Calculated properties

Compound & Space group & Theory & Remark & Maximum local spin moment [μB] \\
\hline
NbMnPt4Al2 & P4/mmm & DFT-PBEsol & not the ground state & 3.606 \\